Simulation summary

compound; space group; system; functional; remark; result
NbSSe; -; 2D sheet, keeping the MoSSe lattice; DFT (PBEsol); -; DOS within ~0.2 eV of E_F 0.933 states/eV per atom
tetragonal ZrTaCN; P4/mmm; -; DFT (PBEsol); -; "DOS within ~0.2 eV of E_F 0.316 states/eV per atom; ⟨v_F⟩ 8.893 10⁵ m/s; shear modulus (VRH average) 192.9 GPa; Hill Young's modulus E_H 475.7 GPa; single-crystal elastic constant C11 503.3 GPa; single-crystal elastic constant C12 251.1 GPa"
hexagonal TaGe; P63/mmc; at 4 GPa, starting from the wurtzite structure; DFT (PBEsol); -; "DOS within ~0.2 eV of E_F 0.767 states/eV per atom; ⟨v_F⟩ 4.260 10⁵ m/s; enthalpy difference with respect to the zincblende (ZB) structure -762.8 meV atom⁻¹"
trigonal GaAl2N2Sb; P3m1; -; DFT (LDA); doubtful; DOS within ~0.2 eV of E_F 0.186 states/eV per atom
rhombohedral Ti2NbVN4; R3m; +3% biaxial strain in (10-10), no Poisson relaxation; BLYP; -; DOS within ~0.2 eV of E_F 0.558 states/eV per atom
monoclinic Ti4AlSi3; Pm; biaxially strained by -0.8% in the (010) plane; DFT (LDA); -; DOS within ~0.2 eV of E_F 0.528 states/eV per atom
AgCuIn; I4mm; +1% uniaxial strain along [001]; DFT (PBE); -; "DOS within ~0.2 eV of E_F 0.254 states/eV per atom; ⟨v_F⟩ 11.89 10⁵ m/s"
Fe6PtNi; P4/mmm; -1.5% uniaxial strain along [110]; SCAN; -; "DOS within ~0.2 eV of E_F 0.641 states/eV per atom; degree of spin polarisation around E_F -63.99 %; largest atomic spin magnetic moment 2.943 μ_B"
tetragonal Ce2CuS4; I4/mmm; -; DFT (PBEsol); doubtful; DOS within ~0.2 eV of E_F 1.840 states/eV per atom
monoclinic SrLuAl4Ge4; P2/m; +2.4% biaxial strain in (001), no Poisson relaxation; DFT (PBE); -; "DOS within ~0.2 eV of E_F 0.242 states/eV per atom; average in-plane stress (σ_xx + σ_yy)/2 (tensile > 0) 3.162 GPa"
hcp Ag; -; biaxially strained by -0.75% in the (0001) plane; DFT (LDA); -; "DOS within ~0.2 eV of E_F 0.291 states/eV per atom; ⟨v_F⟩ 13.24 10⁵ m/s"
orthorhombic MnZnO2; Pmc21; -; SCAN; doubtful; DOS within ~0.2 eV of E_F 0.020 states/eV per atom
tetragonal NbGa3; I4/mmm; -; DFT (PBEsol); -; "DOS within ~0.2 eV of E_F 0.169 states/eV per atom; ⟨v_F⟩ 3.343 10⁵ m/s"
trigonal Co2Ni2PbGe; P3m1; -; DFT (PBE); -; DOS within ~0.2 eV of E_F 0.912 states/eV per atom
hexagonal TiMoN2; P-6m2; -; DFT (PBE); -; "DOS within ~0.2 eV of E_F 0.606 states/eV per atom; ⟨v_F⟩ 2.506 10⁵ m/s"
IrPd3Si4; Pm; -; DFT (LDA); -; DOS within ~0.2 eV of E_F 0.223 states/eV per atom